First-principles data

GW (G₀W₀@PBEsol) gives tetragonal Au2WS4 (space group P-42m) (+3% uniaxial strain along [110], other dimensions held) a computed smallest valence-to-conduction band gap at the same k-point of 1.831 eV.
vdW-DF-cx gives a 2D sheet of ordered W0.5Mo0.5STe (+3% biaxial strain in its plane) a computed smallest valence-to-conduction band gap at the same k-point of 0.969 eV.
DFT-PBEsol predicts that ScIn2GaO6 (space group R3) (+3% biaxial strain in the (0001) plane) has a computed smallest valence-to-conduction band gap at the same k-point of 1.964 eV.
DFT-PBE predicts that SnHg3Hf4O12 (space group Im-3) has a computed smallest valence-to-conduction band gap at the same k-point of 2.701 eV.